Rb2NaInF6 (space group Fm-3m) by WC (remark: without LO-TO splitting) => top zone-centre optical mode 510 cm^-1
Cs4Na2Li2TeSe3 (space group Fmm2, orthorhombic), pressurized to 4.5 GPa by HSE06 => lowest q = 0 optical phonon frequency ν_opt (minus sign if imaginary) 51.80 cm^-1
ordered Mg0.4Cd0.6S (space group R3m, rhombohedral), pressurized to 1 GPa by HSE06 => calculated min. direct gap 2.761 eV
Zr6CN5 (space group P-31m, trigonal) by PET-MAD-S 1.6 (machine-learned potential) => V/N 12 Å3/atom
RbAgSe (space group P63/mmc, hexagonal), keeping the KAgSe lattice by HSE06 => calculated min. direct gap 1.227 eV
PbZn3TeSe3 (space group Pm, monoclinic) by r2SCAN => lowest q = 0 optical phonon frequency ν_opt (minus sign if imaginary) 37.92 cm^-1
V2Ni2PtPd (space group Pmm2, orthorhombic), -0.5% (100) biaxial strain by r2SCAN => longest Pd bond length in the first coordination shell 2.678 Å, out-of-plane strain ε_⊥ for the (100) orientation 0.456 %
MgAcGeBr (space group R-3m, rhombohedral), pressurized to 1.5 GPa by HSE06+D3(BJ) => calculated energy gap 1.3 eV
wurtzite InP (space group P63mc) by PET-MAD-S 1.6 (machine-learned potential) => lowest q = 0 optical phonon frequency ν_opt (minus sign if imaginary) 54.16 cm^-1, lattice thermal conductivity at 300 K, averaged over x, y and z 67.29 W/(m·K), lattice contribution to the thermal conductivity normal to the c axis at 300 K 67.43 W/(m·K), lattice contribution to the c-axis thermal conductivity at 300 K 67.01 W/(m·K), Tr(κ_L)/3 at 300 K with zero isotopic mass variance 67.81 W/(m·K) [measured: InP (phase not stated): thermal conductivity = 68 W/(m K) (polycrystal, 298 K, n-type, n = 6.3e16 cm-3 at 77 K), thermal conductivity = 68 W/(m K) (substrate, typical value)]
trirutile zinc tantalate, ε_[001] = +1.5%, uniaxial by r2SCAN (remark: without LO-TO splitting) => top zone-centre optical mode 890 cm^-1
Mg3CaO4 (space group Pmmm) by r2SCAN => Debye temperature from elastic constants 845.9 K
Al3GaP4 (space group Amm2) by GFN1-xTB (tight binding) => V/N 23 Å3/atom
NiCu2Al3 (space group Cmmm) by PBEsol => V/N 12 Å3/atom
Sn2C3Si3 (space group R3m, rhombohedral) by r2SCAN => ρ_calc 4.392 g cm⁻³, ⟨d_NN⟩ 2.062 Å, a-axis lattice constant 3.640 Å, c-axis lattice parameter 35.35 Å, average C-site bond length (4 nearest neighbors) 2.115 Å
AgRb2GaF6 (space group P-3m1) by PBEsol (remark: without LO-TO splitting) => top zone-centre optical mode 487 cm^-1
Pb2Ge2S3Se (space group R-3m, rhombohedral), keeping the Pb2Sn2S3Se lattice by HISS+SOC => calculated energy gap 0.8 eV
Hf4WCr (space group P4/mmm, tetragonal) by BLYP => near-Fermi-level density of states (DOS, window half-width ≈ 0.2 eV) 1.596 states/eV per atom, degree of spin polarisation around E_F -16.20 %, maximum atom-resolved spin moment 1.443 Bohr magnetons
Ga4Al2N3P3 (space group C222, orthorhombic) by r2SCAN => calculated energy gap 0.0 eV
BaCaPCl (space group R3m, rhombohedral) by PET-OMat-S+D3(BJ) (machine-learned potential) => G_H 17.93 GPa, VRH Young's modulus 45.60 GPa, single-crystal elastic constant C11 61.58 GPa, single-crystal elastic constant C12 23.71 GPa, single-crystal elastic constant C13 21.10 GPa, single-crystal elastic constant C33 47.48 GPa
SbTeS (space group C2/m), on the lattice of BiTeS by PET-OMAD-S (machine-learned potential) => lowest q = 0 optical phonon frequency ν_opt (minus sign if imaginary) 51.81 cm^-1
SrSiO3 (strontium metasilicate) (space group Pm-3m, cubic), ε_[110] = -2.4%, uniaxial by PBEsol (remark: without LO-TO splitting) => top zone-centre optical mode 681 cm^-1
In2B2AsP3 (space group P3m1, trigonal) by PBEsol (remark: without LO-TO splitting) => top zone-centre optical mode 840 cm^-1
Si2Te (space group Cmcm, orthorhombic), pressurized to 8 GPa by r²SCAN+rVV10 => V/N 23 Å3/atom
Ti3Fe2Zn (space group P4/mmm), at 5 GPa by r2SCAN => near-Fermi-level density of states (DOS, window half-width ≈ 0.2 eV) 0.334 states/eV per atom
CaLaPdZn2 (space group C2, monoclinic) by LDA => near-Fermi-level density of states (DOS, window half-width ≈ 0.4 eV) 0.627 states/eV per atom
KSnHI2 (space group P21/m, monoclinic), keeping the KSnFI2 lattice by DD-RSH-CAM => calculated min. direct gap 3.649 eV
Zr3Bi2 (space group R-3m, rhombohedral) by r2SCAN (remark: without LO-TO splitting) => top zone-centre optical mode 200 cm^-1
Sc2HfVO (space group P4/mmm, tetragonal) by r2SCAN (remark: not the ground state) => magnetic moment per atom 0.4 Bohr magnetons per atom
ZrRh2Li (space group P4/mmm, tetragonal) by PBEsol => calculated energy gap 0.0 eV
GaAl2P2As (space group P3m1), -1% uniaxial strain along [11-20] by GFN1-xTB (tight binding) => V/N 22 Å3/atom
BeCd4S5 (space group I-4, tetragonal) by r2SCAN (remark: without LO-TO splitting) => top zone-centre optical mode 479 cm^-1
ordered Ge0.25Si0.75 (space group P-4m2, tetragonal), ε_[100] = +2.4%, uniaxial by r²SCAN-L => V/N 21 Å3/atom